{"formula": "ZB GaAs", "case": "boron–hydrogen defect pair (B_Ga–H_i), charge -1, C3v symmetry, local vibrational mode: the highest of 4, mainly a stretch of B-H", "xc": "r2SCAN", "anharmonic fundamental frequency in the independent-mode approximation [1/cm]": 2339, "first-overtone band position including anharmonicity [1/cm]": 4563, "ν_anh(0→1) with D replacing H [1/cm]": 1740, "ν(H)/ν(D) (anharmonic)": 1.344, "relative anharmonic shift from the harmonic wavenumber [%]": -4.7}
{"formula": "zinc-blende ZnSe", "sg": "F-43m", "case": "vacancy of Zn next to interstitial H, charge -1, C3v symmetry, local vibrational mode: the highest of 2, mainly a stretch of Se-H", "xc": "r2SCAN", "anharmonic fundamental frequency in the independent-mode approximation [1/cm]": 2138, "first-overtone band position including anharmonicity [1/cm]": 4143, "ν_anh(0→1) with D replacing H [1/cm]": 1548, "ν(H)/ν(D) (anharmonic)": 1.381, "relative anharmonic shift from the harmonic wavenumber [%]": -5.6}
{"formula": "quartz-type GeO2", "case": "yttrium–hydrogen defect pair (Y_Ge–H_i), charge 0, C1 symmetry, local vibrational mode: the highest of 4, mainly a stretch of O-H", "xc": "r2SCAN", "remark": "the neighbours' giving way would lower it by roughly 3%", "anharmonic fundamental frequency in the independent-mode approximation [1/cm]": 3206, "first-overtone band position including anharmonicity [1/cm]": 6153, "ν_anh(0→1) with D replacing H [1/cm]": 2384, "ν(H)/ν(D) (anharmonic)": 1.345, "relative anharmonic shift from the harmonic wavenumber [%]": -6.8}